Relaxed structures from a DFT study of an α-In2Se3-type monolayer of Ga2S2Se (S-Ga-S-Ga-Se from the bottom)

They can include metastable forms, forms that only their symmetry keeps from distorting, and reference structures, such as a clean host or a free molecule. Many lattices were held, and may come from another functional.

A free-standing sheet (2 Ga, 2 S and 1 Se atoms), loosely relaxed in r2SCAN+rVV10 with the lattice free:
5
Lattice="3.1708 -1.8306 0 3.1708 1.8306 0 0 0 21" pbc="T T F"
S 0 0 7.581
Ga 2.114 0 8.59
S 2.114 0 10.784
Ga 4.228 0 12.303
Se 0 0 13.571

A free-standing sheet (2 Ga, 2 S and 1 Se atoms), relaxed in r2SCAN+rVV10:
5
Lattice="3.1702 -1.8303 0 3.1702 1.8303 0 0 0 20" pbc="T T F"
S 5.072 0 7.203
Ga 0.845 0 8.282
S 2.959 0 9.971
Ga 5.072 0 11.647
Se 0.845 0 12.897

A free-standing sheet (2 Ga, 2 S and 1 Se atoms), relaxed in r2SCAN+rVV10:
5
Lattice="3.1702 -1.8303 0 3.1702 1.8303 0 0 0 20" pbc="T T F"
S 4.65 0.732 7.094
Ga 3.593 -1.098 8.199
S 2.536 0.732 9.731
Ga 2.536 0.732 11.921
Se 4.65 0.732 13.101

A free-standing sheet (2 Ga, 2 S and 1 Se atoms), relaxed in r2SCAN+rVV10:
5
Lattice="3.1702 -1.8303 0 3.1702 1.8303 0 0 0 20" pbc="T T F"
S 4.627 0.694 7.002
Ga 3.567 -1.141 8.108
S 2.534 0.728 9.64
Ga 2.562 0.775 11.83
Se 4.675 0.774 13.009

A free-standing sheet (2 Ga, 2 S and 1 Se atoms), relaxed in r2SCAN+rVV10 with the lattice free:
5
Lattice="3.1056 -1.793 0 3.1056 1.793 0 0 0 20" pbc="T T F"
S 4.969 0 7.167
Ga 0.828 0 8.277
S 2.899 0 9.973
Ga 4.969 0 11.651
Se 0.828 0 12.932

A free-standing sheet (2 Ga, 2 S and 1 Se atoms), relaxed in r2SCAN+rVV10 with the lattice free:
5
Lattice="3.1808 -1.8289 0 3.1781 1.822 0 0 0 20" pbc="T T F"
S 6.292 -0.032 7.012
Ga 2.049 -0.029 8.023
S 2.118 -0.002 10.216
Ga 4.314 0.022 11.741
Se 0.065 0.024 13.008

A free-standing sheet (2 Ga, 2 S and 1 Se atoms), relaxed in r2SCAN+rVV10 with the lattice free:
5
Lattice="3.1775 -1.8235 0 3.1812 1.8275 0 0 0 20" pbc="T T F"
S 6.291 0.028 7.012
Ga 2.048 0.027 8.023
S 2.119 0.001 10.216
Ga 4.314 -0.023 11.741
Se 0.065 -0.024 13.007

A free-standing sheet (2 Ga, 2 S and 1 Se atoms), relaxed in r2SCAN+rVV10 with the lattice free:
5
Lattice="3.1737 -1.8282 0 3.1737 1.8282 0 0 0 20" pbc="T T F"
S 6.32 0 7.012
Ga 2.086 0 8.023
S 2.115 0 10.218
Ga 4.263 0 11.74
Se 0.027 0 13.007

A free-standing sheet (2 Ga, 2 S and 1 Se atoms), relaxed in r2SCAN+rVV10 with the lattice free:
5
Lattice="3.1717 -1.8312 0 3.1717 1.8312 0 0 0 20" pbc="T T F"
S 2.537 0 7.004
Ga 4.652 0 8.013
S 4.652 0 10.209
Ga 2.537 0 11.731
Se 0.423 0 12.996

A free-standing sheet (2 Ga, 2 S and 1 Se atoms), relaxed in r2SCAN+rVV10 with the lattice free:
5
Lattice="3.172 -1.8313 0 3.172 1.8313 0 0 0 20" pbc="T T F"
S 4.652 0.733 7.095
Ga 3.595 -1.099 8.2
S 2.538 0.733 9.731
Ga 2.538 0.733 11.921
Se 4.652 0.733 13.1

A free-standing sheet (2 Ga, 2 S and 1 Se atoms), relaxed in r2SCAN+rVV10 while held at one point of the path of reversal:
5
Lattice="3.1702 -1.8303 0 3.1702 1.8303 0 0 0 20" pbc="T T F"
S 5.072 0 7.205
Ga 0.845 0 8.286
S 2.959 0 9.961
Ga 5.072 0 11.651
Se 0.845 0 12.898

A free-standing sheet (2 Ga, 2 S and 1 Se atoms), relaxed in r2SCAN+rVV10 while held at one point of the path of reversal:
5
Lattice="3.1702 -1.8303 0 3.1702 1.8303 0 0 0 20" pbc="T T F"
S 2.481 -1.197 6.935
Ga 1.39 0.649 7.966
S 2.353 0.316 9.927
Ga 4.802 -0.787 11.88
Se 3.769 1.019 13.078

A free-standing sheet (2 Ga, 2 S and 1 Se atoms), relaxed in r2SCAN:
5
Lattice="3.1838 -1.8382 0 3.1838 1.8382 0 0 0 20" pbc="T T F"
S 5.094 0 7.204
Ga 0.849 0 8.277
S 2.972 0 9.971
Ga 5.094 0 11.653
Se 0.849 0 12.896

A free-standing sheet (2 Ga, 2 S and 1 Se atoms), relaxed in r2SCAN:
5
Lattice="3.1838 -1.8382 0 3.1838 1.8382 0 0 0 20" pbc="T T F"
S 4.682 0.715 7.005
Ga 3.622 -1.126 8.105
S 2.548 0.734 9.64
Ga 2.534 0.758 11.833
Se 4.657 0.758 13.007

A free-standing sheet (2 Ga, 2 S and 1 Se atoms), relaxed in r2SCAN:
5
Lattice="3.1838 -1.8382 0 3.1838 1.8382 0 0 0 20" pbc="T T F"
S 6.341 0 7.015
Ga 2.096 0 8.02
S 2.121 0 10.218
Ga 4.273 0 11.743
Se 0.026 0 13.004

A free-standing sheet (2 Ga, 2 S and 1 Se atoms), relaxed in r2SCAN:
5
Lattice="3.1838 -1.8382 0 3.1838 1.8382 0 0 0 20" pbc="T T F"
S 2.547 0 7.005
Ga 4.67 0 8.009
S 4.67 0 10.208
Ga 2.547 0 11.735
Se 0.425 0 12.994

A free-standing sheet (2 Ga, 2 S and 1 Se atoms), relaxed in r2SCAN with the lattice free:
5
Lattice="3.117 -1.7996 0 3.117 1.7996 0 0 0 20" pbc="T T F"
S 4.987 0 7.167
Ga 0.831 0 8.272
S 2.909 0 9.973
Ga 4.987 0 11.656
Se 0.831 0 12.932

A free-standing sheet (2 Ga, 2 S and 1 Se atoms), relaxed in r2SCAN with the lattice free:
5
Lattice="3.1837 -1.8292 0 3.1914 1.8431 0 0 0 20" pbc="T T F"
S 3.156 -1.779 7.015
Ga 2.096 0.058 8.02
S 2.124 0.007 10.217
Ga 4.281 -0.047 11.744
Se 3.219 1.793 13.005

A free-standing sheet (2 Ga, 2 S and 1 Se atoms), relaxed in r2SCAN with the lattice free:
5
Lattice="3.176 -1.8294 0 3.1879 1.8499 0 0 0 20" pbc="T T F"
S 3.188 -1.758 7.015
Ga 2.134 0.082 8.02
S 2.123 0.012 10.216
Ga 4.228 -0.067 11.744
Se 3.177 1.779 13.005

A free-standing sheet (2 Ga, 2 S and 1 Se atoms), relaxed in r2SCAN with the lattice free:
5
Lattice="3.1877 -1.8357 0 3.1877 1.8357 0 0 0 20" pbc="T T F"
S 6.347 0 7.015
Ga 2.095 0 8.02
S 2.123 0 10.218
Ga 4.282 0 11.743
Se 0.028 0 13.004

A free-standing sheet (2 Ga, 2 S and 1 Se atoms), relaxed in r2SCAN with the lattice free:
5
Lattice="3.1853 -1.839 0 3.1853 1.839 0 0 0 20" pbc="T T F"
S 2.548 0 7.006
Ga 4.672 0 8.009
S 4.672 0 10.208
Ga 2.548 0 11.735
Se 0.425 0 12.994

A free-standing sheet (2 Ga, 2 S and 1 Se atoms), relaxed in r2SCAN with the lattice free:
5
Lattice="3.1857 -1.8393 0 3.1857 1.8393 0 0 0 20" pbc="T T F"
S 4.672 0.736 7.098
Ga 3.61 -1.104 8.197
S 2.549 0.736 9.731
Ga 2.549 0.736 11.924
Se 4.672 0.736 13.097

A free-standing sheet (2 Ga, 2 S and 1 Se atoms), relaxed in r2SCAN while held at one point of the path of reversal:
5
Lattice="3.1838 -1.8382 0 3.1838 1.8382 0 0 0 20" pbc="T T F"
S 5.094 0 7.206
Ga 0.849 0 8.281
S 2.972 0 9.961
Ga 5.094 0 11.656
Se 0.849 0 12.896

A free-standing sheet (2 Ga, 2 S and 1 Se atoms), relaxed in r2SCAN while held at one point of the path of reversal:
5
Lattice="3.1838 -1.8382 0 3.1838 1.8382 0 0 0 20" pbc="T T F"
S 2.503 -1.19 6.931
Ga 1.407 0.664 7.954
S 2.344 0.322 9.927
Ga 4.821 -0.804 11.892
Se 3.783 1.009 13.082

A free-standing sheet (2 Ga, 2 S and 1 Se atoms), relaxed in PBEsol:
5
Lattice="3.1647 -1.8271 0 3.1647 1.8271 0 0 0 20" pbc="T T F"
S 5.063 0 7.211
Ga 0.844 0 8.296
S 2.954 0 9.97
Ga 5.063 0 11.631
Se 0.844 0 12.892

A free-standing sheet (2 Ga, 2 S and 1 Se atoms), relaxed in PBEsol:
5
Lattice="3.1647 -1.8271 0 3.1647 1.8271 0 0 0 20" pbc="T T F"
S 4.642 0.73 7
Ga 3.586 -1.097 8.113
S 2.532 0.73 9.623
Ga 2.532 0.732 11.818
Se 4.641 0.732 13.013

A free-standing sheet (2 Ga, 2 S and 1 Se atoms), relaxed in PBEsol:
5
Lattice="3.1647 -1.8271 0 3.1647 1.8271 0 0 0 20" pbc="T T F"
S 0 0 7.006
Ga 2.11 0 8.029
S 2.109 0 10.23
Ga 4.22 0 11.728
Se 0 0 13.007

A free-standing sheet (2 Ga, 2 S and 1 Se atoms), relaxed in PBEsol:
5
Lattice="3.1647 -1.8271 0 3.1647 1.8271 0 0 0 20" pbc="T T F"
S 2.532 0 7
Ga 4.642 0 8.022
S 4.642 0 10.223
Ga 2.532 0 11.723
Se 0.422 0 13

A free-standing sheet (2 Ga, 2 S and 1 Se atoms), relaxed in PBEsol with the lattice free:
5
Lattice="3.0753 -1.7755 0 3.0753 1.7755 0 0 0 20" pbc="T T F"
S 4.921 0 7.157
Ga 0.82 0 8.281
S 2.87 0 9.995
Ga 4.921 0 11.593
Se 0.82 0 12.974

A free-standing sheet (2 Ga, 2 S and 1 Se atoms), relaxed in PBEsol with the lattice free:
5
Lattice="3.1646 -1.827 0 3.1646 1.827 0 0 0 20" pbc="T T F"
S 0 0 7.006
Ga 2.11 0 8.029
S 2.109 0 10.23
Ga 4.219 0 11.728
Se 0 0 13.007

A free-standing sheet (2 Ga, 2 S and 1 Se atoms), relaxed in PBEsol with the lattice free:
5
Lattice="3.1667 -1.8283 0 3.1667 1.8283 0 0 0 20" pbc="T T F"
S 2.533 0 7.002
Ga 4.645 0 8.022
S 4.645 0 10.223
Ga 2.533 0 11.723
Se 0.422 0 12.998

A free-standing sheet (2 Ga, 2 S and 1 Se atoms), relaxed in PBEsol with the lattice free:
5
Lattice="3.1671 -1.8285 0 3.1671 1.8285 0 0 0 20" pbc="T T F"
S 4.645 0.731 7.095
Ga 3.589 -1.097 8.207
S 2.534 0.731 9.716
Ga 2.534 0.731 11.911
Se 4.645 0.731 13.104

A free-standing sheet (2 Ga, 2 S and 1 Se atoms), relaxed in PBEsol while held at one point of the path of reversal:
5
Lattice="3.1647 -1.8271 0 3.1647 1.8271 0 0 0 20" pbc="T T F"
S 5.063 0 7.212
Ga 0.844 0 8.299
S 2.954 0 9.962
Ga 5.063 0 11.634
Se 0.844 0 12.893

A free-standing sheet (2 Ga, 2 S and 1 Se atoms), relaxed in PBEsol while held at one point of the path of reversal:
5
Lattice="3.1647 -1.8271 0 3.1647 1.8271 0 0 0 20" pbc="T T F"
S 2.435 -1.228 6.954
Ga 1.345 0.622 7.995
S 2.35 0.229 9.93
Ga 4.84 -0.709 11.845
Se 3.799 1.086 13.059

A free-standing sheet (2 Ga, 2 S and 1 Se atoms), relaxed in LDA:
5
Lattice="3.1354 -1.8102 0 3.1354 1.8102 0 0 0 20" pbc="T T F"
S 5.017 0 7.23
Ga 0.836 0 8.31
S 2.926 0 9.971
Ga 5.017 0 11.616
Se 0.836 0 12.873

A free-standing sheet (2 Ga, 2 S and 1 Se atoms), relaxed in LDA:
5
Lattice="3.1354 -1.8102 0 3.1354 1.8102 0 0 0 20" pbc="T T F"
S 4.599 0.723 7.019
Ga 3.553 -1.088 8.128
S 2.508 0.723 9.625
Ga 2.509 0.726 11.807
Se 4.599 0.726 12.994

A free-standing sheet (2 Ga, 2 S and 1 Se atoms), relaxed in LDA:
5
Lattice="3.1354 -1.8102 0 3.1354 1.8102 0 0 0 20" pbc="T T F"
S 0 0 7.026
Ga 2.09 0 8.042
S 2.091 0 10.229
Ga 4.18 0 11.715
Se -0.001 0 12.988

A free-standing sheet (2 Ga, 2 S and 1 Se atoms), relaxed in LDA:
5
Lattice="3.1354 -1.8102 0 3.1354 1.8102 0 0 0 20" pbc="T T F"
S 2.508 0 7.019
Ga 4.599 0 8.034
S 4.599 0 10.222
Ga 2.508 0 11.709
Se 0.418 0 12.981

A free-standing sheet (2 Ga, 2 S and 1 Se atoms), relaxed in LDA with the lattice free:
5
Lattice="3.0499 -1.7609 0 3.0499 1.7609 0 0 0 20" pbc="T T F"
S 4.88 0 7.177
Ga 0.813 0 8.296
S 2.847 0 9.995
Ga 4.88 0 11.58
Se 0.813 0 12.952

A free-standing sheet (2 Ga, 2 S and 1 Se atoms), relaxed in LDA with the lattice free:
5
Lattice="3.1355 -1.8101 0 3.1355 1.8101 0 0 0 20" pbc="T T F"
S 0 0 7.026
Ga 2.09 0 8.042
S 2.09 0 10.229
Ga 4.181 0 11.715
Se 0 0 12.988

A free-standing sheet (2 Ga, 2 S and 1 Se atoms), relaxed in LDA with the lattice free:
5
Lattice="3.1377 -1.8115 0 3.1377 1.8115 0 0 0 20" pbc="T T F"
S 2.51 0 7.021
Ga 4.602 0 8.034
S 4.602 0 10.222
Ga 2.51 0 11.708
Se 0.418 0 12.979

A free-standing sheet (2 Ga, 2 S and 1 Se atoms), relaxed in LDA with the lattice free:
5
Lattice="3.1383 -1.8119 0 3.1383 1.8119 0 0 0 20" pbc="T T F"
S 4.603 0.725 7.113
Ga 3.557 -1.087 8.221
S 2.511 0.725 9.718
Ga 2.511 0.725 11.9
Se 4.603 0.725 13.084

A free-standing sheet (2 Ga, 2 S and 1 Se atoms), relaxed in LDA while held at one point of the path of reversal:
5
Lattice="3.1354 -1.8102 0 3.1354 1.8102 0 0 0 20" pbc="T T F"
S 5.017 0 7.231
Ga 0.836 0 8.313
S 2.926 0 9.962
Ga 5.017 0 11.62
Se 0.836 0 12.874

A free-standing sheet (2 Ga, 2 S and 1 Se atoms), relaxed in LDA while held at one point of the path of reversal:
5
Lattice="3.1354 -1.8102 0 3.1354 1.8102 0 0 0 20" pbc="T T F"
S 2.383 -1.254 6.986
Ga 1.305 0.576 8.021
S 2.345 0.217 9.933
Ga 4.817 -0.658 11.818
Se 3.782 1.119 13.027

A free-standing sheet (2 Ga, 2 S and 1 Se atoms), loosely relaxed in r2SCAN+rVV10:
5
Lattice="3.1702 -1.8303 0 3.1702 1.8303 0 0 0 20" pbc="T T F"
S 2.56 -0.016 7.007
Ga 4.673 -0.017 8.017
S 4.675 0.005 10.212
Ga 2.563 0.019 11.735
Se 0.449 0.018 13.001

A free-standing sheet (2 Ga, 2 S and 1 Se atoms), loosely relaxed in r2SCAN+rVV10:
5
Lattice="3.1702 -1.8303 0 3.1702 1.8303 0 0 0 20" pbc="T T F"
S 3.148 1.771 7.005
Ga 2.091 -0.058 8.016
S 2.096 -0.033 10.211
Ga 4.215 0.001 11.734
Se 6.328 -0.002 13
